RPBE//rev-vdW-DF2 gives Ti(CH3CH(CH3)O)4(NH2) adsorbed on N/Ti-terminated TiN(100) (remark: the same calculation in rev-vdW-DF2 missed its lab check) a formation energy with Ti(s), CH4(g), H2O(g), NH3(g) and H2(g) as reference species of 6.00 eV. r2SCAN+rVV10//rev-vdW-DF2 gives CH2CHCHCHCHCH adsorbed on the Cu (111) facet (remark: the same calculation in rev-vdW-DF2 missed its lab check) a reaction energy of formation from gaseous CH4 and gaseous H2 of 7.19 eV. DFT-HSE06 gives interstitial O in amorphous In-Ga-Zn oxide (In:Ga:Zn = 1:3:2) (at a site where it rests at charge 0 as a peroxide ion, with O bonded to Ga at 1.87 Å, Zn at 2.03 Å, and O bonded to Zn at 2.13 Å, In at 2.20 Å, Fermi level at the conduction band minimum, against ½O2) (remark: a learned potential made the glass; not checked against measurements, and a related check on crystals missed; one site in one model; includes a lasting rearrangement of the glass) an E_f (q = 0) of 0.86 eV. DD-PBE0 predicts that the O-site N dopant in a-InGaZnO4 (3 K/ps quench) (at an O site originally bonded to Zn at 1.96 Å, Ga at 2.02 Å, In at 2.19 Å, In at 2.26 Å, Fermi level at the conduction band minimum, against ½N2 and ½O2) (remark: a learned potential made the glass; not checked against measurements, and a related check on crystals missed; a single hole may be bound too weakly; one site in one model) has an E_f (q = 0) of 4.88 eV. RPBE//rev-vdW-DF2 predicts that CH2NH2 adsorbed on the Ru (0001) facet (remark: the same calculation in rev-vdW-DF2 missed its lab check) has a formation energy (gas-phase references: CH4, NH3, H2) of 1.11 eV. DFT-r2SCAN gives F_O in amorphous In-Zn oxide (In:Zn = 1:3) (at an O site originally bonded to Zn at 1.96 Å, Zn at 1.96 Å, Zn at 2.00 Å, Zn at 2.05 Å, Fermi level at the conduction band minimum, against ½F2 and ½O2) (remark: a learned potential made the glass; not checked against measurements; one site in one model) an E_f (q = +1) of -1.18 eV. optB88-vdW//rev-vdW-DF2 predicts that the Si-terminated MoSi2(10-11) slab (hexagonal bulk structure) with CHNH adsorbed (remark: the same calculation in rev-vdW-DF2 missed its lab check) has a formation energy (gas-phase references: CH4, NH3, H2) of 0.61 eV. r2SCAN+rVV10//rev-vdW-DF2 predicts that MoO((CH3)3CN) on the (110) surface of molybdenum (remark: the same calculation in rev-vdW-DF2 missed its lab check; a ligand is bound by another atom than usual) has a formation energy with Mo(s), CH4(g), NH3(g), H2O(g) and H2(g) as reference species of 0.33 eV. rev-vdW-DF2 predicts that Rh(cod) adsorbed on Rh(211) (cod: 1,5-cyclooctadiene) (remark: this method missed its lab check) has an energy of formation from Rh(s), CH4(g) and H2(g) of 5.67 eV. optB88-vdW//rev-vdW-DF2 predicts that CH3N(CH3)CH2CN(CH)CH3 adsorbed on Al/Co-terminated CoAl(110) (remark: the same calculation in rev-vdW-DF2 missed its lab check) has a formation energy (gas-phase references: CH4, NH3, H2) of 5.50 eV. optB88-vdW//rev-vdW-DF2 gives SiCl2CH3 on the Si-terminated (021) facet of TiSi2 in the C49 structure (axis convention a < c < b) (remark: the same calculation in rev-vdW-DF2 missed its lab check) a formation energy referenced to gas-phase CH4, SiH4, HCl and H2 of -2.44 eV. r2SCAN+rVV10//rev-vdW-DF2 gives CH3C(C)CH adsorbed on Al/Ni-terminated NiAl(110) (remark: the same calculation in rev-vdW-DF2 missed its lab check) a reaction energy of formation from gaseous CH4 and gaseous H2 of 5.21 eV. DFT-r2SCAN predicts that the N_O defect in a-In-Ga-Zn-O with a cation ratio of In:Ga:Zn = 2:1:3 (at an O site originally bonded to Zn at 1.98 Å, Zn at 2.08 Å, In at 2.17 Å, In at 2.22 Å, Fermi level at the conduction band minimum, against ½N2 and ½O2) (remark: a learned potential made the glass; not checked against measurements, and a related check on crystals missed; one site in one model) has an E_f (q = +1) of 5.62 eV and an E_f (q = -1) of 4.42 eV. r2SCAN+rVV10//rev-vdW-DF2 gives SiIOC(CH3)(CHC(CH3)(O)) adsorbed on Ni/Si-terminated NiSi(111) (remark: the same calculation in rev-vdW-DF2 missed its lab check) an E_form relative to CH4, H2O, SiH4, HI and H2 gases of 2.00 eV. HSE06 (relaxed in HSE06) predicts that a +2 charged peroxide defect (self-trapped holes) in amorphous indium gallium zinc oxide (In:Ga:Zn = 1:2:1) (on atoms within a few Å of an O site at the top of the valence band, originally bonded to Ga at 1.78 Å, Zn at 1.96 Å, In at 2.02 Å, Fermi level at the conduction band minimum, against the perfect film) (remark: a learned potential made the glass; not checked against measurements, and a related check on crystals missed; one site in one model; includes a lasting rearrangement of the glass) has an E_f (q = +2) of 3.46 eV. r2SCAN+rVV10//rev-vdW-DF2 predicts that AlH2(N(CH3)3) on the (111) surface of iridium (remark: the same calculation in rev-vdW-DF2 missed its lab check) has a formation energy relative to Al(s), CH4(g), NH3(g) and H2(g) of -1.79 eV. RPBE//rev-vdW-DF2 predicts that CH2NH2 adsorbed on IrAl(110) exposing both Al and Ir atoms (remark: the same calculation in rev-vdW-DF2 missed its lab check) has a formation energy (gas-phase references: CH4, NH3, H2) of 1.16 eV. RPBE//rev-vdW-DF2 gives Hf(CH3)Cp adsorbed on Si-terminated HfSi(210) (axes b < c < a) (remark: the same calculation in rev-vdW-DF2 missed its lab check) an energy of formation from Hf(s), CH4(g) and H2(g) of 5.69 eV. rev-vdW-DF2 gives CH3CH2CH2CH on Si-terminated Mo3Si(110) (remark: this method missed its lab check) a reaction energy of formation from gaseous CH4 and gaseous H2 of 2.59 eV. DFT-HSE06 gives absorbed moisture (a single H2O, molecular or as two -OH groups) in amorphous indium-gallium-zinc oxide with a metal atom ratio of 1:3:6 (at a site beside a void where it rests at charge 0 as two hydroxyls, with O bonded to Zn at 2.02 Å, Zn at 2.12 Å, In at 2.28 Å, and O bonded to Zn at 1.97 Å, Ga at 1.99 Å, Fermi level at the conduction band minimum, against water vapour) (remark: a learned potential made the glass; not checked against measurements, and a related check on crystals missed; without dispersion; one site in one model) an E_f (q = 0) of -0.93 eV. DFT-HSE06 gives one H sitting in an O vacancy of amorphous In-Zn oxide having In:Zn = 1:2 (mean over 6 sites with 2 In + 2 Zn around the site, Fermi level at the conduction band minimum, against ½O2 and ½H2) (remark: a learned potential made the glass; not checked against measurements; some of its traps are shallow in r2SCAN, and may ionise in a larger cell) an E_f (q = -1) of 4.63 eV. RPBE//rev-vdW-DF2 gives a cyclo[CCH2CH2CHCHCH2CH2CH] adsorbate on IrSi(011) with Si termination (axes b < a < c) (remark: the same calculation in rev-vdW-DF2 missed its lab check) a reaction energy of formation from gaseous CH4 and gaseous H2 of 9.98 eV. HISS gives a near-interface hydrogen interstitial in HfO2/SiO2/strained Si0.5Ge0.5(001) (lattice-matched in plane to Si) (3.0 Å into the amorphous SiO2 from interface 2, the first interface of SiO2 with HfO2, bonded to 1 O at charge +1, bonded to 1 Si at charge -1, Fermi level at the VBM of Si0.5Ge0.5, against H2 molecules) (remark: one site in one model; a lower state of another sort isn't counted; not checked against measurements) an E_f (q = +1) of 1.37 eV. optB88-vdW//rev-vdW-DF2 gives SiClOCH3 adsorbed on Si-terminated NbSi2(10-12) (remark: the same calculation in rev-vdW-DF2 missed its lab check) an E_form relative to CH4, H2O, SiH4, HCl and H2 gases of -1.41 eV. rev-vdW-DF2 gives CH2 adsorbed on Al-terminated RuAl(100) (remark: this method missed its lab check) a reaction energy of formation from gaseous CH4 and gaseous H2 of 1.08 eV. optB88-vdW//rev-vdW-DF2 predicts that CH2C adsorbed on the Co (0001) facet (remark: the same calculation in rev-vdW-DF2 missed its lab check) has a reaction energy of formation from gaseous CH4 and gaseous H2 of 2.05 eV. r2SCAN+rVV10//rev-vdW-DF2 predicts that AlClI adsorbed on Al3Sc(111) exposing both Al and Sc atoms (remark: the same calculation in rev-vdW-DF2 missed its lab check) has a formation energy relative to Al(s), HCl(g), HI(g) and H2(g) of -3.44 eV. DD-PBE0 gives amorphous gallium zinc oxide (Ga:Zn = 2:1 in atomic ratio) with interstitial oxygen (at a site where it rests at charge 0 as a peroxide ion, with O bonded to Ga at 1.86 Å, Ga at 1.92 Å, and O bonded to Ga at 2.04 Å, Zn at 2.11 Å, Fermi level at the conduction band minimum, against ½O2) (remark: a learned potential made the glass; not checked against measurements, and a related check on crystals missed; a single hole may be bound too weakly; one site in one model; a lower form of another sort isn't counted) an E_f (q = -1) of -0.85 eV. DFT-HSE06 predicts that an interstitial O2 molecule in amorphous In-Ga-Zn oxide (In:Ga:Zn = 2:1:2) (at a site beside a void where it rests at charge 0 as a triplet O2 molecule, with O bonded to no metal, and O bonded to Zn at 2.32 Å, Fermi level at the conduction band minimum, against O2 gas) (remark: a learned potential made the glass; not checked against measurements, and a related check on crystals missed; without dispersion; one site in one model; includes a lasting rearrangement of the glass) has an E_f (q = -1) of 0.74 eV. RPBE//rev-vdW-DF2 predicts that SiC adsorbed on Co/Si-terminated CoSi(100) (remark: the same calculation in rev-vdW-DF2 missed its lab check) has a formation energy (gas-phase references: CH4, SiH4, H2) of 2.34 eV. HSE06 (relaxed in HSE06) gives an interstitial O2 molecule in amorphous In-Ga-Zn oxide (In:Ga:Zn = 2:1:1) (at a site beside a void where it rests at charge 0 as a triplet O2 molecule, with O bonded to no metal, and O bonded to no metal, Fermi level at the conduction band minimum, against O2 gas) (remark: a learned potential made the glass; not checked against measurements, and a related check on crystals missed; without dispersion; one site in one model) an E_f (q = 0) of 0.11 eV, an E_f (q = -1) of -0.10 eV and an E_f (q = -2) of 0.15 eV. rev-vdW-DF2 gives Mo(CH3C(CH2)(CH3)N)((CH3)3CN) adsorbed on Mo/N-terminated β-Mo2N(001) (remark: this method missed its lab check; the program warned about an electronic state) a formation energy relative to Mo(s), CH4(g), NH3(g) and H2(g) of 3.72 eV.